formula; functional; remark; energy above bulk β (C2/m) [meV per cation]
bulk α (corundum, R-3c) Ga2O3; PBEsol on r2SCAN+rVV10 geometries; not checked against measurements; 24.7